Calculated properties

A surface O atom (bonded to Si, and to Mo of the adsorbate; 0.2 Å above the adsorbate-free surface's top heavy atom) beside the adsorbed product of the step O-H* + Mo(NtBu)2(NMe2)2 → O-Mo(NtBu)(NHtBu)(NMe2)2* on hydroxylated α-cristobalite SiO₂(101) (single silanols, 4.9 OH/nm²) (coverage 0.61 × 10¹⁴ cm⁻²) was studied in HSE06 ΔSCF on r²SCAN+rVV10 geometries (remark: its lab check passed, but had no case like this; the product may have lower forms), where its O 1s XPS peak position on a binding-energy scale zeroed at the adsorbate-free surface's vacuum level and calibrated with one measured line equals 535.60 eV and its oxygen 1s core-electron binding energy shift (ΔCEBE) from the same level in the substrate equals -2.35 eV.
A surface O atom (bonded to 2 Hf, and to Si of the adsorbate; 0.1 Å above the adsorbate-free surface's top heavy atom) beside the adsorbed product of the step SiMe3(NMe2) → SiMe3* + NMe2* on clean monoclinic HfO₂(1̄11) slab (coverage 0.76 × 10¹⁴ cm⁻²) was studied in r²SCAN ΔSCF on r²SCAN+rVV10 geometries (remark: its lab check passed, but had no case like this; the product may have lower forms), where its O 1s XPS peak position on a binding-energy scale zeroed at the adsorbate-free surface's vacuum level and calibrated with one measured line equals 536.15 eV, its oxygen 1s core-electron binding energy shift (ΔCEBE) from the same level in the substrate equals 0.67 eV, its O 1s XPS shift due to initial-state effects, measured from the substrate's own peak equals 0.06 eV and its screening component of the substrate-referenced oxygen 1s binding-energy shift equals 0.61 eV.